Calculated properties

Ti6N in No. 162, +1% biaxial strain in the (0001) plane
functional: HSE06 hybrid DFT
lowest zone-center optical phonon frequency (negative if imaginary): 178.5 cm^-1

Hf2S (dihafnium sulfide) in No. 194, -1.2% biaxial strain in the (10-10) plane
functional: DFT (PBEsol)
remark: without LO-TO splitting
top zone-centre optical mode: 336 cm^-1

K3Lu3Se2S4 in No. 12
functional: optB88-vdW
hole effective mass (harmonic mean over directions): 0.471 m_e

Ba2Sr2Ti2Te7Se in P1
functional: DFT (PBEsol)
lowest zone-center optical phonon frequency (negative if imaginary): 26.71 cm^-1

AlSe2 in No. 2
functional: r2SCAN+D3(BJ)
mean atomic volume: 25.9 A^3/atom

Ca2Ti2SnSiO10 in No. 5
functional: HSE06+BSE
EB of the lowest-lying direct exciton: 0.761 eV
first bright exciton energy EX: 3.662 eV
index of refraction n at a wavelength of 589 nm accounting for electron-hole attraction: 2.213

HfSe3 (hafnium triselenide) in No. 11
functional: r2SCAN+D3(BJ)
remark: without LO-TO splitting
top zone-centre optical mode: 294 cm^-1
measured: highest zone-centre phonon = 296 cm⁻¹ (298 K, Ag mode, Raman)

YTlSTe in No. 160
functional: PET-MAD-S 1.6 (machine-learned potential)
mean atomic volume: 30.9 A^3/atom

Ca2Nb2O7 (calcium pyroniobate) in No. 12
functional: PET-OMAD-S (machine-learned potential)
isotropic shear modulus μ (Hill approximation): 30.13 GPa
E_Hill: 81.38 GPa
Poisson's ratio (Hill): 0.351
polycrystalline P-wave velocity: 6.031 km/s
shear sound speed (polycrystalline): 2.892 km/s
Debye temperature derived from elastic moduli: 385.5 K

SrGeSO6 in P312
functional: DFT (PBEsol)
isotropic shear modulus μ (Hill approximation): 65.11 GPa
E_Hill: 167.1 GPa
elastic modulus C11: 293.4 GPa
elastic modulus C12: 117.3 GPa
elastic modulus C13: 58.39 GPa

ordered MgS0.5Se0.5 in No. 156
functional: MN15
theoretical Eg (direct): 5.057 eV

YScV2O8 in No. 82, +1.5% biaxial strain in the (001) plane
functional: DD-r2SCANH
theoretical electronic band gap: 4.61 eV